Computed values

AlN, Sb diffusing interstitially, path: the lowest for long-range travel within one plane, charge -1 by r2SCAN (remark: depends on the cell's size; a rival form or path lies close; not checked against measurements) → lowest principal value of the migration dipole tensor, P_saddle − ⟨P_ground⟩ with the ground state averaged over its orientations (positive when it dilates the lattice) -7.8 eV, second-largest eigenvalue of the migration dipole tensor P_sad − ⟨Pgs⟩, ground state averaged over its orientations, positive sign for dilation -7.7 eV, largest eigenvalue of ΔPij = Pij(saddle) − ⟨Pij(ground state)⟩ averaged over orientations (positive for lattice expansion) 21.8 eV
Al, F diffusing interstitially, path: the lowest for long-range travel by PBEsol (remark: this method missed its lab check) → lowest principal value of the migration dipole tensor, P_saddle − ⟨P_ground⟩ with the ground state averaged over its orientations (positive when it dilates the lattice) 0.8 eV, second-largest eigenvalue of the migration dipole tensor P_sad − ⟨Pgs⟩, ground state averaged over its orientations, positive sign for dilation 2.3 eV, largest eigenvalue of ΔPij = Pij(saddle) − ⟨Pij(ground state)⟩ averaged over orientations (positive for lattice expansion) 2.6 eV
c-In₂O₃, S diffusing interstitially, path: the lowest for long-range travel, charge +2 by PBEsol (remark: a rival form or path lies close; not checked against measurements) → lowest principal value of the migration dipole tensor, P_saddle − ⟨P_ground⟩ with the ground state averaged over its orientations (positive when it dilates the lattice) -6.8 eV, second-largest eigenvalue of the migration dipole tensor P_sad − ⟨Pgs⟩, ground state averaged over its orientations, positive sign for dilation -5.6 eV, largest eigenvalue of ΔPij = Pij(saddle) − ⟨Pij(ground state)⟩ averaged over orientations (positive for lattice expansion) 10.3 eV
zinc blende Si₀.₅Ge₀.₅ in F4̄3m, H diffusing interstitially, an ordered alloy, path: the lowest for long-range travel, charge -1 by r2SCAN (remark: not checked against measurements) → lowest principal value of the migration dipole tensor, P_saddle − ⟨P_ground⟩ with the ground state averaged over its orientations (positive when it dilates the lattice) -5.3 eV, second-largest eigenvalue of the migration dipole tensor P_sad − ⟨Pgs⟩, ground state averaged over its orientations, positive sign for dilation 2.5 eV, largest eigenvalue of ΔPij = Pij(saddle) − ⟨Pij(ground state)⟩ averaged over orientations (positive for lattice expansion) 2.5 eV
CuAu-I ordered InGaAs2 in P-4m2, Zn migration by the interstitial mechanism, an ordered alloy, path: the lowest for long-range travel within one plane, charge +2 by PBEsol (remark: a rival form or path lies close; not checked against measurements) → lowest principal value of the migration dipole tensor, P_saddle − ⟨P_ground⟩ with the ground state averaged over its orientations (positive when it dilates the lattice) -1.9 eV, second-largest eigenvalue of the migration dipole tensor P_sad − ⟨Pgs⟩, ground state averaged over its orientations, positive sign for dilation -1.7 eV, largest eigenvalue of ΔPij = Pij(saddle) − ⟨Pij(ground state)⟩ averaged over orientations (positive for lattice expansion) -1.2 eV
rock salt NZr in Fm3̄m, diffusion of the P(N)-Va(N) complex, path: the lowest for long-range travel by PBEsol (remark: not checked against measurements) → lowest principal value of the migration dipole tensor, P_saddle − ⟨P_ground⟩ with the ground state averaged over its orientations (positive when it dilates the lattice) -14.7 eV, second-largest eigenvalue of the migration dipole tensor P_sad − ⟨Pgs⟩, ground state averaged over its orientations, positive sign for dilation 2.5 eV, largest eigenvalue of ΔPij = Pij(saddle) − ⟨Pij(ground state)⟩ averaged over orientations (positive for lattice expansion) 30.9 eV
α-quartz O₂Si, Hf diffusing interstitially, path: the lowest for long-range travel along one line, charge +4 by r2SCAN (remark: depends on the cell's size; a rival form or path lies close; not checked against measurements) → lowest principal value of the migration dipole tensor, P_saddle − ⟨P_ground⟩ with the ground state averaged over its orientations (positive when it dilates the lattice) -8.2 eV, second-largest eigenvalue of the migration dipole tensor P_sad − ⟨Pgs⟩, ground state averaged over its orientations, positive sign for dilation 3.7 eV, largest eigenvalue of ΔPij = Pij(saddle) − ⟨Pij(ground state)⟩ averaged over orientations (positive for lattice expansion) 8.6 eV
HfO₂ in Pca2₁, Ni diffusing interstitially, path: the lowest for long-range travel along one line, charge 0 by r2SCAN (remark: not checked against measurements) → lowest principal value of the migration dipole tensor, P_saddle − ⟨P_ground⟩ with the ground state averaged over its orientations (positive when it dilates the lattice) -0.8 eV, second-largest eigenvalue of the migration dipole tensor P_sad − ⟨Pgs⟩, ground state averaged over its orientations, positive sign for dilation 3.1 eV, largest eigenvalue of ΔPij = Pij(saddle) − ⟨Pij(ground state)⟩ averaged over orientations (positive for lattice expansion) 14.9 eV
diamond-cubic Ge in Fd-3m, Sn migration by the interstitial mechanism, path: the lowest for long-range travel, charge +2 by HSE06 (remark: a rival form or path lies close; the same calculation in r2SCAN missed its lab check) → lowest principal value of the migration dipole tensor, P_saddle − ⟨P_ground⟩ with the ground state averaged over its orientations (positive when it dilates the lattice) -2.2 eV, second-largest eigenvalue of the migration dipole tensor P_sad − ⟨Pgs⟩, ground state averaged over its orientations, positive sign for dilation -2.2 eV, largest eigenvalue of ΔPij = Pij(saddle) − ⟨Pij(ground state)⟩ averaged over orientations (positive for lattice expansion) 3.5 eV
wurtzite ZnO in P63mc, Mg migration by the vacancy mechanism, path: the lowest for long-range travel within one plane, on Zn's site, paired with a vacancy of Zn, charge -2 by r2SCAN (remark: a rival form or path lies close; not checked against measurements) → lowest principal value of the migration dipole tensor, P_saddle − ⟨P_ground⟩ with the ground state averaged over its orientations (positive when it dilates the lattice) -5.0 eV, second-largest eigenvalue of the migration dipole tensor P_sad − ⟨Pgs⟩, ground state averaged over its orientations, positive sign for dilation 0.4 eV, largest eigenvalue of ΔPij = Pij(saddle) − ⟨Pij(ground state)⟩ averaged over orientations (positive for lattice expansion) 2.2 eV
Mo, C diffusing interstitially, path: the lowest for long-range travel by PBEsol (remark: this method missed its lab check) → lowest principal value of the migration dipole tensor, P_saddle − ⟨P_ground⟩ with the ground state averaged over its orientations (positive when it dilates the lattice) -7.7 eV, second-largest eigenvalue of the migration dipole tensor P_sad − ⟨Pgs⟩, ground state averaged over its orientations, positive sign for dilation 6.3 eV, largest eigenvalue of ΔPij = Pij(saddle) − ⟨Pij(ground state)⟩ averaged over orientations (positive for lattice expansion) 6.3 eV
4H-SiC in P63mc, Cl migration by the interstitial mechanism, path: the lowest for long-range travel within one plane, charge +1 by PBEsol (remark: not checked against measurements) → lowest principal value of the migration dipole tensor, P_saddle − ⟨P_ground⟩ with the ground state averaged over its orientations (positive when it dilates the lattice) -18.3 eV, second-largest eigenvalue of the migration dipole tensor P_sad − ⟨Pgs⟩, ground state averaged over its orientations, positive sign for dilation 4.0 eV, largest eigenvalue of ΔPij = Pij(saddle) − ⟨Pij(ground state)⟩ averaged over orientations (positive for lattice expansion) 23.4 eV
alpha-quartz GeO₂, Cu diffusing interstitially, path: the lowest for long-range travel along one line, charge +1 by r2SCAN (remark: not checked against measurements) → lowest principal value of the migration dipole tensor, P_saddle − ⟨P_ground⟩ with the ground state averaged over its orientations (positive when it dilates the lattice) -1.4 eV, second-largest eigenvalue of the migration dipole tensor P_sad − ⟨Pgs⟩, ground state averaged over its orientations, positive sign for dilation 0.1 eV, largest eigenvalue of ΔPij = Pij(saddle) − ⟨Pij(ground state)⟩ averaged over orientations (positive for lattice expansion) 2.1 eV
rock-salt TiN in Fm-3m, B migration by the interstitial mechanism, path: the lowest for long-range travel by r2SCAN (remark: a rival form or path lies close; not checked against measurements) → lowest principal value of the migration dipole tensor, P_saddle − ⟨P_ground⟩ with the ground state averaged over its orientations (positive when it dilates the lattice) -2.8 eV, second-largest eigenvalue of the migration dipole tensor P_sad − ⟨Pgs⟩, ground state averaged over its orientations, positive sign for dilation -2.7 eV, largest eigenvalue of ΔPij = Pij(saddle) − ⟨Pij(ground state)⟩ averaged over orientations (positive for lattice expansion) 16.1 eV
zircon-type O₄SiZr, B diffusing interstitially, path: the lowest for long-range travel along one line, charge +3 by PBEsol (remark: not checked against measurements) → lowest principal value of the migration dipole tensor, P_saddle − ⟨P_ground⟩ with the ground state averaged over its orientations (positive when it dilates the lattice) -5.0 eV, second-largest eigenvalue of the migration dipole tensor P_sad − ⟨Pgs⟩, ground state averaged over its orientations, positive sign for dilation 4.2 eV, largest eigenvalue of ΔPij = Pij(saddle) − ⟨Pij(ground state)⟩ averaged over orientations (positive for lattice expansion) 6.8 eV
Si, B diffusing interstitially, path: the lowest for long-range travel, charge -1 by PBEsol (remark: the same calculation in r2SCAN missed its lab check) → lowest principal value of the migration dipole tensor, P_saddle − ⟨P_ground⟩ with the ground state averaged over its orientations (positive when it dilates the lattice) -5.6 eV, second-largest eigenvalue of the migration dipole tensor P_sad − ⟨Pgs⟩, ground state averaged over its orientations, positive sign for dilation 6.8 eV, largest eigenvalue of ΔPij = Pij(saddle) − ⟨Pij(ground state)⟩ averaged over orientations (positive for lattice expansion) 11.5 eV